First-principles data

DFT (r2SCAN) gives PtAuZn in P2/m a CIE L* of 82, a CIELAB a* (+ red, − green) of 1, a CIELAB b* (+ yellow, − blue) of 5 and a C* of 5. r²SCAN+rVV10 predicts that Y4AuTe3 in Cmmm has a CIE L* of 61, a CIELAB a* (+ red, − green) of 3, a CIELAB b* (+ yellow, − blue) of 3 and a C* of 4.